Si2CGe (P3m1), neutral germanium vacancy, simulation box of 36 atoms; LDA; density of states within about 0.4 eV of the Fermi level 0.178 states/eV per atom
In3Sn (I4/mmm); revPBE (remark: doubtful); density of states within about 0.4 eV of the Fermi level 0.473 states/eV per atom
Cu6PtRh (P-6m2), neutral copper vacancy (site 2 of 2), simulation box of 24 atoms; PBEsol; density of states within about 0.4 eV of the Fermi level 0.634 states/eV per atom
InZrHf6N8 (Fm-3m); TPSS; density of states within about 0.4 eV of the Fermi level 0.295 states/eV per atom
1T-TiSe2, phosphorus on the selenium site, x_P = 25%; LDA; density of states within about 0.4 eV of the Fermi level 0.448 states/eV per atom
Mo2Ta2SSe7 (P3m1), arsenic on the selenium site (site 4 of 7), x_As = 14.3%; optB88-vdW (remark: doubtful); density of states within about 0.4 eV of the Fermi level 0.564 states/eV per atom
ZnIrHfCa (F-43m), neutral iridium-on-zinc antisite, simulation box of 32 atoms; LDA; density of states within about 0.4 eV of the Fermi level 0.548 states/eV per atom
Hg7Rb2 (P-3m1), barium on the rubidium site, x_Ba = 16.7%; PBEsol; density of states within about 0.4 eV of the Fermi level 0.383 states/eV per atom
LaSb2As3 (Amm2), tin on the arsenic site (next to 6 Sb), doped with 16.7% tin, biaxially strained by +1.5% in the ordered crystal's own (10-10) plane; LDA; density of states within about 0.4 eV of the Fermi level 0.477 states/eV per atom
Ni2PdPtSiGe3 (Pm); BLYP; density of states within about 0.4 eV of the Fermi level 0.353 states/eV per atom; energy of mixing from PtPdNi2Si4 and PtPdNi2Ge4 in the Pm structure 8.709 meV/atom
Mo3WGe4Si4 (P4mm), gallium on the silicon site (next to 3 Ge, 3 Mo, 2 Si and 2 W), 1/8 substitution; PBE; density of states within about 0.4 eV of the Fermi level 0.231 states/eV per atom
Zr6CN3 (R3); LDA; density of states within about 0.4 eV of the Fermi level 0.543 states/eV per atom